DFT results

[rev-vdW-DF2] Ir substituted for one Si atom in the top plane of the Si-terminated hexagonal MoSi2(10-11) surface (remark: metastable, as a structure with a displaced host atom lies lower): Δz of Ir from the topmost clean-surface atoms (positive outward) = 0.09 Å, off-site relaxation distance of iridium = 0.23 Å, distance from the iridium atom to its nearest silicon neighbor = 2.31 Å, distance from the iridium atom to its nearest molybdenum neighbor = 2.65 Å, Bader net atomic charge Q(Ir) = -0.86 e, maximum host-atom displacement = 0.13 Å